Calculations on the initial uptake of tetrakis(tert-butoxo)hafnium after the inhibitor acetylacetone (enol) (100 Pa; a layer with a one-molecule gap in each cell wherever it stays) on bare Cu(111) vs. amorphous Si₃N₄, NH₂ and NH densities 4.3 and 4.3 nm⁻² (P_prec = 10 Pa) with transition-state theory on optB88-vdW//r²SCAN+rVV10 (no better than guessing on published processes) (remark: r2SCAN+rVV10 missed its lab check on sticking probabilities; first steps on ideal surfaces, not a film's selectivity; one patch of a glass that a learned potential made; the limits are for a further step that takes 1 s or no time; the slab has a lower form; this approach missed its lab check on selectivity; uptake on Cu(111) may be too high) yield a lower limit of the common logarithm of the Cu(111)-to-Si₃N₄ uptake-rate ratio at 150 °C of -0.5, a lower limit of the common logarithm of the Cu(111)-to-Si₃N₄ uptake-rate ratio at 250 °C of 28.1, a lower limit of the common logarithm of the Cu(111)-to-Si₃N₄ uptake-rate ratio at 350 °C of 22.2, a log10(uptake rate on Cu(111) / uptake rate on Si₃N₄) at 150 °C, upper limit of 36.7, a log10(uptake rate on Cu(111) / uptake rate on Si₃N₄) at 250 °C, upper limit of 31.1 and a log10(uptake rate on Cu(111) / uptake rate on Si₃N₄) at 350 °C, upper limit of 26.6.